orthorhombic Pt₄NiAlCo₄ (Cmmm, no. 65); r2SCAN+rVV10; average volume per atom: 13 Å³ per atom
monoclinic In₈Se₃S (Cm, no. 8); DFT (PBEsol); average volume per atom: 25 Å³ per atom
CoAgCu5 (R3m); DFT (PBEsol); average volume per atom: 12 Å³ per atom
rhombohedral Ba₃Be₃As₂PH₃ (R3, no. 146); hybrid DFT (HSE06); average volume per atom: 18 Å³ per atom